Calculated properties

At the r2SCAN level, Ba₂ZrSi₂O₈ [P3̄] shows a volume of 16.8 Å³/atom.

According to anisotropic Eliashberg theory in r2SCAN, C15 CaAl2 [Fd-3m] has a superconducting temperature by anisotropic Eliashberg theory in r2SCAN of 0.0 K.

At the rev-vdW-DF2 level, TiSiAs [P4/nmm] shows a magnetic moment of 0.00 μB/atom.

According to PBEsol, MgPdCd [P4/nmm] has a density of 7.09 g/cm³ and a states at Fermi level of 0.43 per eV per atom.

According to r2SCAN+U, Li2CdMnF6 [R3] has a formation energy of -2.88 eV/atom.

According to HSE06, MgAl₂As₂Se₄ [P3̄m1] has a computed band gap of 1.17 eV.

According to r2SCAN+rVV10, Ra2P2Se6 [P21/c] has a density of 5.55 g/cm³, an energy above competing phases of -69 meV/atom and a cohesive energy of 3.85 eV/atom.

At the r2SCAN level, MgHfN₂ [I4₁/amd] shows a computed band gap of 1.19 eV.